Computed values

Mg3ZnPb2S4Se2 [P1, triclinic] (ε_biax = -1.5% in the (001) plane) was studied in TPSSh, where its calculated electronic band gap equals 2.45 eV.